Computed values

[DFT-HSE06] trigonal Pt2Pd7 [P-31m], Va_Pd (q = 0) defect (next to 10 Pd and 2 Pt), Pd-rich case, periodic cell with 27 atoms (remark: doubtful: it includes the strain energy of another functional's geometry): formation energy E_f = 1.21 eV
[MACE-MPA-0 (machine-learned potential)] triclinic Co3Cu3Al8 [P-1], Cu_Al (q = 0) defect (site 1 of 4), 28-atom host supercell, chemical potentials taken from the elemental phases: formation energy E_f = 0.96 eV
[DFT-PBEsol] trigonal Li2UN2 [P-3m1], Va_Li (q = 0) defect, 30-atom host supercell, chemical potentials taken from the elemental phases: formation energy E_f = -0.01 eV
[SevenNet-0 (machine-learned potential)] hexagonal Mo2Ru3Co3 [P-6m2], Va_Mo (q = 0) defect (site 1 of 2), 24-atom host supercell, chemical potentials taken from the elemental phases: formation energy E_f = 2.41 eV
[PET-OMat-S (machine-learned potential)] tetragonal Hf2CoNi3Si4 [P-4m2], Va_Hf (q = 0) defect, 40-atom host supercell, chemical potentials taken from the elemental phases: formation energy E_f = 3.72 eV
[DFT-r2SCAN] cubic Fe2GaAl [Fm-3m], Va_Al (q = 0) defect, 32-atom host supercell, chemical potentials taken from the elemental phases (remark: doubtful): formation energy E_f = 0.09 eV
[DFT-r2SCAN] orthorhombic Rb4AuBr3 [Cmmm], O_i (q = 0) defect, 32-atom host supercell, chemical potentials taken from the elemental phases: formation energy E_f = -1.02 eV
[DFT-PBEsol] rhombohedral CaMg2LaAg4 [R-3m], Va_La (q = 0) defect, 32-atom host supercell, chemical potentials taken from the elemental phases: formation energy E_f = 1.50 eV
[DFT-PBEsol] trigonal AuInSb [P3m1], Va_In (q = 0) defect, 27-atom host supercell, chemical potentials taken from the elemental phases: formation energy E_f = 0.82 eV
[DFT-r2SCAN] rhombohedral Be3CdZn3S7 [R3m], Va_S (q = 0) defect (site 6 of 7), 42-atom host supercell, chemical potentials taken from the elemental phases: formation energy E_f = 1.41 eV
[SevenNet-l3i5 (machine-learned potential)] tetragonal Fe3Co2 [I4/mmm], Co_Fe (q = 0) defect (next to 8 Co), Fe-rich case, periodic cell with 25 atoms: formation energy E_f = 1.28 eV
[SevenNet-0 (machine-learned potential)] trigonal Mg3CdZn4O8 [P3m1], Zn_Mg (q = 0) defect (site 2 of 3), 48-atom host supercell, chemical potentials taken from the elemental phases: formation energy E_f = 2.34 eV
[DFT-PBEsol] cubic Zr6BiSb [Pm-3], Bi_i (q = 0) defect, 32-atom host supercell, chemical potentials taken from the elemental phases: formation energy E_f = 2.77 eV
[MACE-MPA-0 (machine-learned potential)] Ti3TaAl4 [C2/m], neutral H interstitial, 32-atom cell, from the pure elements: formation energy E_f = 0.01 eV
[DFT-PBEsol] monoclinic HfTiNbSi6 [Cm], Va_Si (q = 0) defect (next to 4 Hf, 4 Si and 1 Ti), 36-atom host supercell, chemical potentials taken from the elemental phases: formation energy E_f = 2.04 eV
[r2SCAN+D3(BJ)-ATM] trigonal Zn2SeTe [P3m1], Va_Te (q = 0) defect (site 3 of 4), 48-atom host supercell, chemical potentials taken from the elemental phases (remark: doubtful: it includes the strain energy of another functional's geometry): formation energy E_f = 3.64 eV
[DFT-r2SCAN] tetragonal Sc2HfPd9 [P4/mmm], Va_Pd (q = 0) defect (site 3 of 4), 24-atom host supercell, chemical potentials taken from the elemental phases: formation energy E_f = 1.97 eV
[DFT-PBEsol] trigonal Pb4Sn2Se5Te [P3m1], Va_Pb (q = 0) defect (site 2 of 4), 36-atom host supercell, chemical potentials taken from the elemental phases: formation energy E_f = 1.53 eV
[DFT-HSE06] rhombohedral Ti2TaMo2 [R-3m], Mo_Ta (q = 0) defect, 35-atom host supercell, chemical potentials taken from the elemental phases (remark: doubtful: it includes the strain energy of another functional's geometry): formation energy E_f = 0.41 eV
[DFT-r2SCAN] trigonal MgScGa [P31m], Va_Mg (q = 0) defect, 27-atom host supercell, chemical potentials taken from the elemental phases: formation energy E_f = 1.62 eV
[DFT (LDA)] GaSe, Ga_Se (q = 0) defect in a sheet, Ga-rich case, periodic cell with 36 atoms (remark: doubtful: it includes the strain energy of another functional's geometry): formation energy E_f = 1.90 eV
[r2SCAN+rVV10] tetragonal Fe4Pt3Pd [P4/mmm], Pt_Fe (q = 0) defect, 32-atom host supercell, chemical potentials taken from the elemental phases (remark: doubtful: it includes the strain energy of another functional's geometry): formation energy E_f = 0.08 eV
[DFT-r2SCAN] orthorhombic SrAl [Cmcm], Va_Al (q = 0) defect (10-fold site), Al-rich case, periodic cell with 32 atoms: formation energy E_f = 1.21 eV
[DFT-r2SCAN] monoclinic Pb6S2SeTe3 [C2], O_i (q = 0) defect, 36-atom host supercell, chemical potentials taken from the elemental phases: formation energy E_f = 0.37 eV